PBEsol gives Bi2InSe4Cl in C2/m a v_t (polycrystal) of 1.726 km/s and a Θ_D (elastic) of 194.7 K.